| Compound | Symmetry | System | Method | Remark | Result | lab value |
|---|---|---|---|---|---|---|
| Sn3Ge2Si7 | P3m1 | C substituting for Si (site 7 of 7), 1 in 21 | r2SCAN | - | substitution energy E_sub 1.10 eV | - |
| iridium trioxide | R-3c | - | PBEsol | - | volume 10.6 Å3/atom | - |
| PbSn3SeS3 | Cm | - | r²SCAN+rVV10 | - | hole conductivity effective mass (directional harmonic mean) 0.180 m_e; mixing energy relative to PbSn3S4 and PbSn3Se4 in the Pm structure 3.234 meV/atom | - |
| intermetallic CaCu2Zn2 | I4/mmm | (100) surface plane, d_slab = 4.1 Å | BLYP | - | calculated energy gap 0.00 eV | - |
| Ag2SnSe3 | Imm2 | (010) surface, 6.3 Å film | r2SCAN | - | ionization energy 5.27 eV | - |
| yttrium scandium indium nitride YSc4In3N8 | P2/m | neutral N vacancy defect (v_N) (next to 3 In, 2 Sc and 1 Y), 32 atoms per supercell, pure elements as reference | SevenNet-l3i5 (machine-learned potential) | - | energy of formation 1.89 eV | - |
| scandium nickel silicide ScNi2Si | P63/mmc | neutral Sc vacancy defect (v_Sc), 32 atoms per supercell | HSE06 | - | density of electronic states g(E) within roughly 0.4 eV on either side of the Fermi level 0.385 states/eV per atom | - |
| TiPtSi2 | Pmn21 | (010) surface, 11.1 Å film | r2SCAN | - | surface energy γ 1.63 J m⁻² | - |
| intermetallic V5W4 | P-3m1 | substitutional Nb on the W site (Nb_W) (next to 8 V), 1-in-16 replacement | r2SCAN | - | cell length a 4.327 Å; lattice constant c 7.988 Å; average of the 8 shortest interatomic distances from the doping site 2.682 Å; atomic volume change ΔΩ/Ω0 0.429 % | - |
| AlGa4NP4 | P1 | - | TASK | - | calculated energy gap 2.44 eV | - |
| Au6Cu | P4/mmm | neutral Au vacancy (8-fold site), 28-atom cell | r2SCAN | - | density of electronic states g(E) within roughly 0.4 eV on either side of the Fermi level 0.267 states/eV per atom | - |
| Heusler HfPd2Sn | - | (110) surface plane, d_slab = 11.5 Å | r²SCAN+SOC | - | density of electronic states g(E) within roughly 0.2 eV on either side of the Fermi level 0.565 states/eV per atom | - |
| intermetallic Mg4Rh2Ag3 | P-3m1 | neutral antisite Ag on the Rh sublattice (Ag_Rh), 36 atoms per supercell | optB88-vdW | - | density of electronic states g(E) within roughly 0.4 eV on either side of the Fermi level 0.320 states/eV per atom | - |
| KNbO3 | Pm-3m | - | SevenNet-l3i5 (machine-learned potential) | - | Voigt–Reuss–Hill shear modulus 103.2 GPa; VRH-averaged elastic modulus E 258.3 GPa; elastic constant C11 378.1 GPa; elastic constant C12 71.29 GPa; elastic constant C44 78.70 GPa; Poisson's ratio (Voigt–Reuss–Hill average) 0.252 | C11 = 255 GPa (cubic perovskite), C12 = 80 GPa (cubic, high-temperature cubic phase), C44 = 90 GPa (cubic, high-temperature cubic phase) |
| barium vanadium sulfide | Cmc21 | (110) surface plane, d_slab = 11.5 Å | PBEsol+DMFT | - | highest long-lived on-site d-electron moment in the paramagnetic (PM) phase 0.952 μ_B; maximum short-time (τ = 0) d-shell moment 1.899 μ_B; quasiparticle mass renormalisation 1.802 | - |
| InGaS2Se | Cm | (010) surface, 3.8 Å film | r²SCAN+SOC | - | ionization energy 6.26 eV | - |
| FeSi | Pm-3m | (110) surface, 5.8 Å film | rMS-RPBEl | - | vacuum work function 4.78 eV | - |
| cerium disilicide | I41/amd | (110) surface plane, d_slab = 5.7 Å | BEEF-vdW | doubtful: the average over energy may be far from the value at the Fermi level itself, and can even change the other way | density of electronic states g(E) within roughly 0.2 eV on either side of the Fermi level 2.725 states/eV per atom | - |
| HfS3 | P21/m | Cu substituting for S (site 1 of 3), 1 in 24 | vdW-DF3-opt1 | doubtful: it includes the strain energy of another functional's geometry | substitution energy E_sub 1.04 eV | - |
| manganese iron arsenide MnFeAs | F-43m | substitutional Mg on the Mn site (Mg_Mn), 1-in-8 replacement | r2SCAN | doubtful | substitution energy E_sub -0.23 eV | - |
| calcium magnesium carbide CaMgC3 | Pmn21 | - | PBEsol | - | static dielectric constant ε0 12.8 | - |
| MgCoGe | P4/nmm | - | r2SCAN | - | ΔHf -0.22 eV atom⁻¹ | - |
| In2AlPAs2 | P-3m1 | neutral P interstitial (P_i), 24 atoms per supercell | TASK | - | density of electronic states g(E) within roughly 0.4 eV on either side of the Fermi level 0.180 states/eV per atom | - |
| strontium copper silicide Sr2CuSi | R3m | (11-20) surface plane, d_slab = 6.2 Å | MS-B86bl | - | calculated energy gap 0.00 eV | - |
| intermetallic SrIr2In9 | P6/mmm | neutral antisite In on the Ir sublattice (In_Ir), 36 atoms per supercell | N12 | - | density of electronic states g(E) within roughly 0.4 eV on either side of the Fermi level 0.369 states/eV per atom | - |
| BaCuCrAs2 | I-4m2 | neutral Cr vacancy, 25-atom cell | r²SCAN+rVV10 | - | density of electronic states g(E) within roughly 0.4 eV on either side of the Fermi level 0.406 states/eV per atom; spin polarization near the Fermi level 78.70 %; total spin moment per cell 9 μ_B; largest local magnetic moment (spin contribution) 2.889 μ_B | - |
| zirconium tantalum aluminum carbide Zr3Ta2AlC2 | P3m1 | substitutional Ga on the Al site (Ga_Al), 1-in-4 replacement | PBEsol | - | density of electronic states g(E) within roughly 0.4 eV on either side of the Fermi level 0.632 states/eV per atom | - |
| sodium lead cadmium chloride Na2PbCdCl6 | R3 | neutral Na vacancy defect (v_Na) (site 1 of 2), 30 atoms per supercell | r²SCAN+rVV10 | - | total spin moment per cell 0.998 μ_B; largest local magnetic moment (spin contribution) 0.165 μ_B | - |
| molybdenum vanadium selenide Mo2VSe6 | Cm | 2D slab, 2 monolayers | BEEF-vdW | - | calculated energy gap 0.00 eV | - |
| In2CuAu3Sn3 | P3m1 | (11-20) surface, 4.6 Å film | r2SCAN | - | vacuum work function 4.38 eV | - |
| intermetallic W2Pt6CuAg3 | I4mm | - | EAM (force field) | - | volume 15.4 Å3/atom | - |
| intermetallic Hf5Ru4Zn | P4/mmm | (110) surface plane, d_slab = 9.1 Å | r2SCAN | - | average nearest-neighbor distance 2.710 Å; separation of the film's two opposite outermost atomic planes 6.958 Å; shortest interatomic distance 2.616 Å | - |